Simulation summary

* tetragonal As1 Se1 Y1 (P4/nmm): r2SCAN+rVV10 ΔHf -1.7 eV atom⁻¹
* α-ErAlB4: r2SCAN meta-GGA ΔHf -0.6 eV atom⁻¹
* Heusler Rh2CuSn (Fm-3m): r2SCAN meta-GGA ΔHf -0.4 eV atom⁻¹
* ScOsSi (P-62m): r2SCAN meta-GGA ΔHf -0.9 eV atom⁻¹
* trigonal cesium lithium fluoride Cs4Li3F7 (P321): r2SCAN meta-GGA ΔHf -2.9 eV atom⁻¹
* B2 LiMg (Pm-3m): r2SCAN meta-GGA ΔHf -0.1 eV atom⁻¹
* trigonal zirconium copper phosphide ZrCu2P2 (P-3m1): r2SCAN meta-GGA ΔHf -0.8 eV atom⁻¹
* rhombohedral Ba2RhIr3 intermetallic (R-3m): r2SCAN meta-GGA ΔHf -0.1 eV atom⁻¹
* hexagonal yttrium iridium silicide Y2Ir3Si (P6_3/mmc): DFT (PBEsol) ΔHf -1.0 eV atom⁻¹
* TcMn3Sb2 (P-4m2): r2SCAN meta-GGA ΔHf -0.2 eV atom⁻¹
* tetragonal LaIrAgSn2 intermetallic (P4/nmm): r2SCAN meta-GGA ΔHf -0.6 eV atom⁻¹
* tetragonal Ba2YTaO6: DFT (PBEsol) ΔHf -3.3 eV atom⁻¹
* tetragonal barium aluminum germanide BaAl2Ge2 (I4/mmm): r2SCAN meta-GGA ΔHf -0.5 eV atom⁻¹
* IrZn (Pm-3m): r2SCAN meta-GGA ΔHf -0.2 eV atom⁻¹
* CaBiO2Cl (Cmcm): r2SCAN+rVV10 ΔHf -2.3 eV atom⁻¹
* rhombohedral perovskite HgTiO3 (R-3c): r2SCAN+rVV10 ΔHf -2.2 eV atom⁻¹